Calculated properties

At the r2SCAN meta-GGA level, AlSc<sub>2</sub>N<sub>3</sub>(001) (space group I4/mmm) (13.1 Å film) shows an ionization potential of 3.12 eV. At the DFT-LDA level, 3C-SiC(110) (6.2 Å film, hydrogen-capped) shows an ionization potential of 5.29 eV. At the r2SCAN meta-GGA level, the (11-20) surface of GaBN2 (space group P3m1) (8.6 Å film) shows an ionization potential of 5.35 eV. At the GGA-PBE level, Na<sub>2</sub>PdC<sub>2</sub>(11-20) (space group P-3m1) (4.5 Å film) shows an ionization potential of 3.23 eV. According to GGA-PBEsol, the (11-20) surface of InAl2As3 (space group P3m1) (8.2 Å film) has an ionization potential of 5.25 eV. At the PBEsol+D3 level, the (10-10) surface of MgZn5O6 (space group P31m) (14.6 Å film) shows an ionization potential of 6.02 eV. At the r2SCAN+rVV10 level, an ultrathin sheet of GeBi<sub>2</sub>Te<sub>4</sub> (space group R-3m) (2 layers) shows an ionization potential of 5.02 eV. According to vdW-DF-cx, KMgSb(100) (space group P4/nmm) (9.7 Å film) has an ionization potential of 3.27 eV.